Calculated properties

Calculations on the gas-phase reaction MoCp2 + SiH(OSiH3)3 → MoH(Si(OSiH3)3)Cp2 (second reactant: a molecular model of a hydride; surface modeled: silica) with transition-state theory with Eckart tunneling on r2SCAN-D4//ωB97X-D3(BJ) (remark: not checked against measurements; spin-contaminated; needs a change of spin, so may be far slower; another path, which needs no crossing of spins, may set the rate) yield a log10 of the rate constant in cm³ molecule⁻¹ s⁻¹ (100 °C, singlet path, high-pressure limit) of -17.5, a log10 of the rate constant in cm³ molecule⁻¹ s⁻¹ (200 °C, singlet path, high-pressure limit) of -17.1, a log10 of the rate constant in cm³ molecule⁻¹ s⁻¹ (300 °C, singlet path, high-pressure limit) of -16.7 and a log10 of the rate constant in cm³ molecule⁻¹ s⁻¹ (400 °C, singlet path, high-pressure limit) of -16.5.
Calculations on Al on B's site in h-BN in P63/mmc (net spin 0 μB at charge 0 and 1 μB at charge -1) with HISS (remark: one charge is never the lowest (negative U)) yield a mass-weighted displacement ΔQ between the charge states (0/-1) of 5.28 amu^½ Å and a largest displacement of an atom between the charge states (0/-1) of 0.60 Å.
With binary-encounter-Bethe (BEB) theory on G0W0 levels//ωB97X-D3(BJ), we obtain for gaseous Ta(NtBu)H2 (name: (tert-butylimido)dihydridotantalum) (remark: not checked against measurements) a peak total electron-impact ionization cross section of 20.8 Å² and an electron energy at the peak of the ionization cross section of 68 eV.
With RPBE + defect scattering theory, we obtain for one extra Hf atom in Al3Hf in I4/mmm (on the Al sublattice, displacing the host Al, D0_22 type) (remark: not checked against measurements; less reliable, as a host atom has left its site) a residual resistivity in the dilute limit (averaged over directions) of 19.1 μΩ cm per at.%.